Simulation summary

Calculations on the orthorhombic Ta₅Au(100) surface (#65) (6.9 Å film) with MS-B86bl yield a density of states N(E) averaged over approximately E_F ± 0.2 eV of 1.030 states/eV per atom.
With vdW-DF-C09, we obtain for the orthorhombic CuZn₃Ga(010) surface (#63) (11.5 Å film) (remark: doubtful) a density of states N(E) averaged over approximately E_F ± 0.2 eV of 0.318 states/eV per atom.
Calculations on the tetragonal Ti₄IrCu(110) surface (#123) (6.4 Å film) with MGGAC yield a density of states N(E) averaged over approximately E_F ± 0.2 eV of 1.081 states/eV per atom.
With SCAN+rVV10, we obtain for the (100) surface of In2Te (Cmcm) (6.5 Å film) a density of states N(E) averaged over approximately E_F ± 0.2 eV of 0.337 states/eV per atom.
With r²SCAN, we obtain for the tetragonal CaPd₄In₂(100) surface (#136) (11.7 Å film) a density of states N(E) averaged over approximately E_F ± 0.2 eV of 0.376 states/eV per atom.
With GAM, we obtain for the trigonal RbMnVBr₆(112̄0) surface (#149) (13.3 Å film) a density of states N(E) averaged over approximately E_F ± 0.2 eV of 0.574 states/eV per atom, a near-E_F spin polarization of 100 % and a maximum spin magnetic moment on a single atom of 4.521 μ_B.
Calculations on the monoclinic Cd₄SSe₃(010) surface (#12) (5.9 Å film) with r²SCAN yield a density of states N(E) averaged over approximately E_F ± 0.2 eV of 0.299 states/eV per atom.
Calculations on the orthorhombic LaCoAl(100) surface (#57) (5.6 Å film) with PBEsol yield a density of states N(E) averaged over approximately E_F ± 0.2 eV of 0.727 states/eV per atom.